Simulation summary

KYS2 (R-3m); HSE06@PBE; theoretical smallest direct gap: 4.125 eV